We ran HSE06 on r²SCAN geometries on an O atom (bonded to 4 In at 2.05 to 2.39 Å) in non-crystalline In–Ga–Zn oxide with [In]:[Ga]:[Zn] = 4:1:1 (pristine, quenched model 7) (remark: such values missed their lab check; a learned potential made the glass) and found that its quadrupole coupling C_Q of ¹⁷O is 2.11 MHz.
We ran HSE06-D3(BJ)//r²SCAN+rVV10 on the ligand transfer F* + Hacac → acac* + HF, which hands acac to a top Zn atom (originally bonded to 5 F) on ZnF2(110) slab (periodic surface cell, 1.65 nm² in area) (remark: not checked against measurements) and found that its adsorption energy before reaction (negative if bound) is -1.57 eV, its reaction energy (from the separated reactants to the adsorbed products, before desorption) is -0.64 eV and its reaction energy (from the separated reactants to the separated products, in the surface's lowest form found) is -0.43 eV.
We ran HSE06-D3(BJ)//r²SCAN+rVV10 with a ωB97M-V cluster correction on the etch step (*Ge)(*Si)(*SiH)GeF + HF(g) → (*Ge)(*Si)GeF2 + *SiH2 (HF breaking the Ge-Si dimer bond) on Si0.5Ge0.5(100)-(2×1), with one H on each dimer atom (at the Ge that starts bonded to F at 1.77, Si at 2.40, Si at 2.46 and Ge at 2.44 Å, whose 2.46 Å bond breaks, 1.22 nm² cell) (remark: not checked against measurements; one random arrangement of the alloy) and found that its adsorption energy before reaction (negative if bound) is -0.50 eV and its reaction energy (from the separated reactants to the product) is -0.77 eV.
When an O atom (bonded to 1 In, 1 Ga and 2 Zn; 2.90 Å from the defect) at interstitial H (charge -1; as H on metal; nearest metals Zn at 1.6 Å, Zn at 1.7 Å, Ga at 2.5 Å, Zn at 2.5 Å and Ga at 3.0 Å) in non-crystalline In–Ga–Zn oxide with [In]:[Ga]:[Zn] = 2:1:3 is calculated with LAK on r²SCAN geometries (remark: such values missed their lab check; a learned potential made the glass; usually not the lowest form at this charge), the quadrupole coupling C_Q of ¹⁷O is -2.66 MHz.
We ran PBEsol with a finer k-mesh on r²SCAN+rVV10 geometries on a ferroelectric Pca2_1 Hf0.5Zr0.5O2(111) film sandwiched between Ru(0001) electrodes under short-circuit conditions (6 cation planes thick, ordered alloy, hcp Ru strained to fit the film, abrupt single-domain model, polarization counted from cubic fluorite, with Mo in place of the metal of the electrode's first plane at its top interface) (remark: not checked against measurements) and found that its energy difference between the polarities (polarized up minus down) is 0.06 J/m².
We ran PBEsol on r²SCAN+rVV10 geometries on a Pca2_1 ZrO2 (001) slab in vacuum (6 cation layers) (polar axis c, with 1 × (O²⁻ added on the positive face and O²⁻ taken off on the negative face) per 27 Å² cell, faces named by its polarization as cut) (remark: not checked against measurements; the film left that phase as it relaxed, and what it became depends on the search) and found that its excess energy per surface area (mean of both faces, relative to the crystal) is 1.373 J/m², its energy relative to the bulk monoclinic (P21/c) phase is 433.6 meV per cation and its vacuum level at the polarization's positive face minus that at its negative face is 0.00 eV.
We ran DFT (r2SCAN) on an O atom (bonded to 3 In and 1 Zn at 1.93 to 2.39 Å) in amorphous In-Zn-O with In:Zn = 2:1 (pristine, quenched model 5) (remark: such values missed their lab check; a learned potential made the glass) and found that its quadrupole coupling C_Q of ¹⁷O is 2.65 MHz and its field-gradient asymmetry η is 0.54.
We ran hybrid DFT (HSE06) on a Si atom (bonded to 1 H at 1.53 Å and 3 O at 1.58 to 1.60 Å; bonded to the added H; 3.4 Å into the amorphous SiO2 from the interface) at an O vacancy with added 2 H (charge +2; 1.1 Å into the amorphous SiO2 from the interface) in a stack of a-SiO2/a-InGaZnO4 stack (model 2) (remark: one small model of the interface) and found that its intrinsic-atomic-orbital (IAO) charge of Si (ground state) is 1.68 e.
We ran DFT (r2SCAN) on a Ga atom (bonded to 4 O; 3.67 Å from the defect) at an O vacancy holding one H (charge +1; as H on metal; the missing O was bonded to 1 In and 2 Ga; nearest metals Ga at 1.6 Å, Ga at 2.0 Å, In at 2.5 Å, Ga at 3.3 Å and Ga at 3.6 Å) in amorphous In-Ga-O with In:Ga = 1:5 (remark: such values missed their lab check; a learned potential made the glass) and found that its quadrupole coupling C_Q of ⁷¹Ga is 22.4 MHz and its field-gradient asymmetry η is 0.58.
When Ge on Ga's site next to interstitial O in beta-Ga2O3 (C2/m) (charge 0, spin 1/2, on the Ga site with 4 O at a mean 1.84 Å, about C1 symmetry, nucleus: Ge with 5 O at 1.79 to 1.88 Å, part of the defect, 1.88 Å from the atom with the most spin) is calculated with hybrid DFT (HSE06) (remark: this charge is never the stable one), the quadrupole coupling eQVzz/h of ⁷³Ge is -23.3 MHz, the field-gradient asymmetry η is 0.24, the net spin on the atom (in its Voronoi cell) is -0.002 electrons, the net s spin on the atom (in its PAW sphere) is -0.003 electrons, the net p spin on the atom (in its PAW sphere) is -0.003 electrons and the net d spin on the atom (in its PAW sphere) is 0.003 electrons.
We ran HSE06 on r²SCAN geometries on an O atom (bonded to 2 In and 2 Zn; 2.55 Å from the defect) at interstitial H (charge -1; as a hydroxyl; nearest metals Ga at 2.4 Å, Zn at 2.5 Å, In at 2.6 Å, Zn at 2.8 Å and Zn at 2.8 Å) in amorphous In-Ga-Zn oxide (In:Ga:Zn = 1:3:2) (remark: such values missed their lab check; a learned potential made the glass; metals trap two of the electrons, and in HSE06 such forms are almost never as stable as charge +1) and found that its quadrupole coupling C_Q of ¹⁷O is -1.68 MHz.
We ran hybrid DFT (HSE06) on antimony on a lattice site next to tellurium on a lattice site in diamond cubic Si (Fd-3m) (ground-state configuration in each charge state) and found that its transition level above valence band (+1/0) is 1.05 eV, its pressure coefficient of the transition level's height above the valence band (+1/0) is -12 meV/GPa and its pressure coefficient of the transition level's depth below the conduction band (+1/0) is -6 meV/GPa.
When an O atom (neighbours Zn at 1.89 Å (which has 4 O), Zn at 1.96 Å (4 O), Zn at 1.99 Å (4 O), Zn at 2.00 Å (4 O)) in amorphous Ga-Zn-O with Ga:Zn = 1:5 (defect-free, melt-quenched sample 1, broadened by 1 eV, energy scale aligned to the experimental peak of ZnO) is calculated with r²SCAN with a full core hole (remark: not checked against measurements; a learned potential made the glass), the peak cross-section of the O K-edge absorption (1st of 2 peaks) is 1.25 Mb and the peak cross-section of the O K-edge absorption (2nd of 2 peaks) is 0.48 Mb.
When Si–O bond cleavage in Si(OSiH3)2(OH)-OH (a cluster model of SiO2) by aqueous F⁻ in the presence of NH4⁺ (microsolvated by 3 additional H2O, c(preassociated etchant) = 1 mol/L, associative path) is calculated with LC-ωPBE-D3(BJ)/SMD//B3LYP-D4 (remark: this method missed its lab check), the Gibbs energy of the third transition state relative to the separated reactants (Si-O breaks and H transfer, 25 °C) is 67.9 kJ/mol and the Gibbs energy of the product complex relative to the separated reactants (25 °C) is 24.9 kJ/mol.
When the reaction Al(acac)I2* → Al(acac)I* + I* on Al-terminated NiAl(100) (acac: acetylacetonate) is calculated with harmonic transition-state theory on rev-vdW-DF2 (remark: this method missed its lab check on barriers; the barrier may be too low, as DFT didn't follow the whole path), the log10 of the forward rate constant in s⁻¹ (200 °C) is 8.1, the log10 of the forward rate constant in s⁻¹ (300 °C) is 8.7, the log10 of the forward rate constant in s⁻¹ (400 °C) is 9.1, the log10 of the backward rate constant in s⁻¹ (300 °C, per site at unit coverages) is 5.6 and the log10 of the reaction probability per collision from the gas (300 °C) is 0.0.
When HfS2 (P-3m1) (1T polytype, shear on the (0001) plane along [-1100], all other stress components relaxed) is calculated with rev-vdW-DF2 (remark: the indices depend on the axes' setting, which may be turned 180° about c from the usual one), the true shear stress (at 1.4% shear strain) is 0.16 GPa, the true shear stress (at 3.5% shear strain) is 0.39 GPa, the true shear stress (at 7% shear strain) is 0.73 GPa, the true shear stress (at 8.8% shear strain) is 0.84 GPa, the true shear stress (at 10.5% shear strain) is 0.90 GPa and the true shear stress (at 12.1% shear strain) is 0.91 GPa.